{"compound": "InAlSb2", "space_group": "R3m", "system": "(11-20) surface, 11.2 Å film", "method": "MS2", "EA [eV]": 4.19}
{"compound": "Cd3Mn2Te5", "space_group": "Cm", "system": "Bi substituting for Te (site 3 of 5), 1 in 15", "method": "GGA-PBE", "unit cell dimension a [Å]": 8.012, "cell parameter along the b axis [Å]": 4.628, "lattice parameter c [Å]": 18.82, "⟨d_NN⟩ (dopant site, 4-fold coordination) [Å]": 2.796, "relative change in volume per atom [%]": -0.283}